Computed values

| Formula | Symmetry | System | Theory | Remark | Result |
|---|---|---|---|---|---|
| MgBeMn2Ga4Mo3O16 | P3m1 | - | Boltzmann equation in r2SCAN | without scattering by spins | ratio of largest to smallest principal lattice thermal conductivity at 300 K from the phonon Boltzmann equation at the r²SCAN level 1.60; r2SCAN BTE phonon thermal conductivity κph in the direction of poorest heat conduction at 300 K 6.80 W/(m·K); isotropic average of the lattice thermal conductivity at 300 K at the r2SCAN level 9.5 W/(m·K) |
| P8 Si7 | C2/m | - | HSE06 | - | calculated electronic band gap 0.86 eV |
| BaGeAs2O6 | P-3m1 | - | HSE06 | - | ΔEf -1.70 eV atom⁻¹ |
| Cl3 Na4 P2 Sn2 | R-3m | - | r2SCAN, for the best-conducting or the mean polarisation | - | photon energy at which the interband ε2 reaches 1 for the best-conducting or the mean polarization 0.98 eV; energy of the lowest-lying plasmon mode for the most conducting or the mean polarization 0.58 eV |
| Mg1 S4 Sc1 Y1 | Imma | - | r²SCAN | - | shear modulus G 28 GPa; Young's modulus 74 GPa |
| Cd1 Po1 | F-43m | - | Boltzmann transport at a constant relaxation time (r2SCAN's bands fitted to HSE06's, with spin-orbit coupling) | - | (S²σ)_max for hole doping (CRTA, τ = 10 fs, T = 300 K) 3.8 μW/(cm K²); (S²σ)_max for hole doping along the highest-PF axis (CRTA, τ = 10 fs, T = 300 K) 3.8 μW/(cm K²); intrinsic (undoped) thermoelectric power at 300 K -61 μV/K; conductivity effective mass at a hole concentration of 10²⁰ cm⁻³ and 300 K 0.50 m₀; Seebeck coefficient at 300 K and a hole concentration of 10²⁰ cm⁻³ in the constant relaxation time approximation 80 μV/K; ratio of the maximum p-type power factor along the best axis to the worst-axis power factor at the same carrier concentration and 300 K 1.0 |
| Co1 Ni3 Si8 | I4/mmm | - | r²SCAN | - | ΔEf -0.41 eV atom⁻¹ |
| Ba7 O12 Ru2 | P321 | temperature: 300 | Boltzmann equation in PET-MAD, on a structure that the potential relaxed and DFT didn't | - | mean lattice thermal conductivity κL at 300 K (BTE, machine learning potential) 1.56 W/(m·K); phonon thermal conductivity in the direction of highest conductivity at 300 K from Boltzmann transport calculations with an ML potential 1.62 W/(m·K); smallest eigenvalue of κ_lat (ML potential, phonon BTE, T = 300 K) 1.44 W/(m·K); ratio of largest to smallest principal lattice thermal conductivity at 300 K from the phonon Boltzmann equation with a machine-learnt potential 1.12; average lattice thermal conductivity without isotope scattering at 300 K from the Boltzmann transport equation with a machine-learned interatomic potential 1.58 W/(m·K); phonon ⟨Γ/ω⟩ at 300 K (MLIP, BTE) 2.38 % |
| half-Heusler LuPtSb(111) surface | - | - | r²SCAN | may be polar | surface energy σ 1.51 J/m² |
| B1 O8 Si1 Ta1 Zr1 | I-4m2 | - | r2SCAN, quasi-harmonic to first order | - | mean linear thermal expansion coefficient at 300 K from r2SCAN 3.3 ×10⁻⁶ K⁻¹; r²SCAN mean coefficient of linear thermal expansion (CLTE) between 300 and 1000 K 4.7 ×10⁻⁶ K⁻¹; average Grüneisen parameter at 300 K (r2SCAN) 0.93; constant-volume thermal pressure coefficient at 300 K from the r2SCAN functional 2.50 MPa/K |
| C1 N7 Ti8 | Fm-3m | - | r2SCAN with the coupling to phonons | - | electronic heat capacity coefficient calculated with r2SCAN, after any correction for spin-orbit interaction 23.67 mJ/(mol K²) |
| Cs4GaAlBi4 | P21/m | (110) surface | r²SCAN | - | VBM depth below vacuum 3.09 eV |